Within PBE+U, Ca4 Ni6 O16 S1 (space group Fmm2, No. 42) is found to have a cell length a of 13.18 angstrom, a b-axis lattice constant of 13.18 angstrom and a c-axis lattice parameter of 9.342 angstrom.

Within PBE+U, SrTlNiF6 (space group P-31c) is found to have a cell length a of 5.831 angstrom and a c-axis lattice parameter of 10.17 angstrom.

Within PBE, zinc-blende InP is found to have a cell length a of 5.965 angstrom, a ρ_calc of 4.563 g/cm³ and an average nearest-neighbor distance ⟨dNN⟩ of 2.583 angstrom. When InP (F-43m) is measured, a = 5.87 Å (cubic, single crystal) and the density is 4.79 g/cm³ (cubic).

beta-WB was studied in r2SCAN, where its cell length a equals 3.165 angstrom, its b-axis lattice constant equals 8.465 angstrom, its c-axis lattice parameter equals 3.098 angstrom, its ρ_calc equals 15.58 g/cm³, its average nearest-neighbor distance ⟨dNN⟩ equals 2.094 angstrom and its minimum first-shell distance around B equals 1.864 angstrom. In the lab, it shows a = 3.19 Å (oC8, on the paper's own axes) and a density of 15.73 g/cm³ (orthorhombic high-temperature form).

Within PBE, alpha-Si3N4 (space group P31c) (-2.4% uniaxial strain along [11-20]) is found to have a cell length a of 7.803 angstrom, a c-axis lattice parameter of 5.688 angstrom, a ρ_calc of 3.156 g/cm³, an average nearest-neighbor distance ⟨dNN⟩ of 1.733 angstrom, a minimum first-shell distance around Si of 1.726 angstrom and a maximum first-shell Si–neighbour separation r_max of 1.760 angstrom. In experiments on unstrained Si3N4 (α, P31c), a = 7.765, c = 5.622 Å and the density is 3.2 g/cm³ (300 K).

MnB4 (space group Pnnm) (spins alternating (001) planes) was studied in PBE, where its cell length a equals 4.609 angstrom, its b-axis lattice constant equals 5.362 angstrom, its c-axis lattice parameter equals 2.942 angstrom, its ρ_calc equals 4.484 g/cm³ and its average nearest-neighbor distance ⟨dNN⟩ equals 1.775 angstrom. In experiments on MnB4 (C2/m), the density is 4.45 g/cm³ (X-ray density).

O5 Ti1 W1 (space group Amm2, No. 38) (+4.5% [001] uniaxial strain) was studied in PBE, where its cell length a equals 3.770 angstrom, its b-axis lattice constant equals 3.745 angstrom, its c-axis lattice parameter equals 13.42 angstrom, its ρ_calc equals 5.463 g/cm³, its average nearest-neighbor distance ⟨dNN⟩ equals 1.882 angstrom and its minimum first-shell distance around O equals 1.797 angstrom.

Within PBE, ordered Sn0.5Si0.5C (space group P3m1, No. 156) is found to have a cell length a of 3.350 angstrom, a c-axis lattice parameter of 16.53 angstrom, a ρ_calc of 5.298 g/cm³, an average nearest-neighbor distance ⟨dNN⟩ of 1.993 angstrom, a minimum first-shell distance around Si of 1.865 angstrom and a maximum first-shell Si–neighbour separation r_max of 2.024 angstrom.

Within PBEsol, ordered Ge2.5Si0.5N4 (space group R-3m, No. 166) ((0001) in-plane biaxial strain of +1%) is found to have a cell length a of 5.822 angstrom, a c-axis lattice parameter of 14.06 angstrom, a ρ_calc of 6.076 g/cm³, an average nearest-neighbor distance ⟨dNN⟩ of 1.918 angstrom, a minimum first-shell distance around Ge of 1.872 angstrom and a maximum first-shell Ge–neighbour separation r_max of 1.999 angstrom.

α-NiS (space group P63/mmc) (-1% uniaxial strain along [1-100]) was studied in PBEsol, where its cell length a equals 3.386 angstrom, its c-axis lattice parameter equals 5.086 angstrom, its ρ_calc equals 5.920 g/cm³, its average nearest-neighbor distance ⟨dNN⟩ equals 2.326 angstrom, its minimum first-shell distance around S equals 2.326 angstrom and its maximum first-shell S–neighbour separation r_max equals 2.345 angstrom. When unstrained NiS (NiAs type, P63/mmc) is measured, the density is 5.5 g/cm³. When unstrained NiS (β, NiAs type, P63/mmc) is measured, a = 3.443, c = 5.362 Å (quenched from 600 °C, X-ray powder diffraction).

TaTeF2 (space group P4/mmm) was studied in PBEsol, where its cell length a equals 4.049 angstrom, its c-axis lattice parameter equals 5.340 angstrom, its ρ_calc equals 6.574 g/cm³ and its average nearest-neighbor distance ⟨dNN⟩ equals 2.186 angstrom.

Within PBEsol, Fe1 Ni3 (space group R-3m, No. 166) is found to have a cell length a of 2.458 angstrom, a c-axis lattice parameter of 24.19 angstrom, a ρ_calc of 9.130 g/cm³, an average nearest-neighbor distance ⟨dNN⟩ of 2.458 angstrom, a minimum first-shell distance around Fe of 2.458 angstrom and a maximum first-shell Fe–neighbour separation r_max of 2.463 angstrom.

Within PBEsol, MnFeNi6 (space group Cmmm) (+3% biaxial strain in the (001) plane) is found to have a cell length a of 7.209 angstrom, a b-axis lattice constant of 14.42 angstrom, a c-axis lattice parameter of 3.381 angstrom, a ρ_calc of 8.748 g/cm³, an average nearest-neighbor distance ⟨dNN⟩ of 2.457 angstrom and a minimum first-shell distance around Mn of 2.468 angstrom.

Ba2 O6 Ti1 Zr1 (space group Amm2, No. 38) ((001) in-plane biaxial strain of +1.5%) was studied in PBEsol, where its cell length a equals 8.184 angstrom, its b-axis lattice constant equals 5.920 angstrom, its c-axis lattice parameter equals 5.812 angstrom, its ρ_calc equals 6.013 g/cm³, its average nearest-neighbor distance ⟨dNN⟩ equals 2.122 angstrom and its minimum first-shell distance around Ba equals 2.785 angstrom.

Within PBE, Ba1 O3 Ti1 (space group C2221, No. 20) is found to have a cell length a of 5.852 angstrom, a b-axis lattice constant of 10.01 angstrom, a c-axis lattice parameter of 14.14 angstrom, a ρ_calc of 5.610 g/cm³, an average nearest-neighbor distance ⟨dNN⟩ of 2.086 angstrom and a minimum Ti–neighbor distance d_min of 1.856 angstrom. Experimentally, Ba1 O3 Ti1 (P4mm) has a density of 6.08 g/cm³.

In1 N3 Sc2 (space group P-3m1, No. 164) was studied in PBEsol, where its cell length a equals 3.218 angstrom, its c-axis lattice parameter equals 7.769 angstrom, its ρ_calc equals 5.880 g/cm³ and its average nearest-neighbor distance ⟨dNN⟩ equals 2.246 angstrom.